Computed values

We ran WC on LaFeO₃ in R3̄c (90° spin-spiral state) and found that its density of states within about 0.4 eV of the Fermi level is 0.560 states/eV per atom and its energy relative to the parallel start is 91.58 meV per Fe atom.
When Nb₇Co₆ in R3̄m is calculated with DFT (PBEsol), the density of states within about 0.4 eV of the Fermi level is 1.072 states/eV per atom.
We ran mBEEF on Mo₄V₅CrCo₂ in C2/m and found that its density of states within about 0.4 eV of the Fermi level is 1.241 states/eV per atom.
We ran TASK on AsS in Cmc2₁ (at 4.5 GPa) and found that its density of states within about 0.4 eV of the Fermi level is 0.286 states/eV per atom.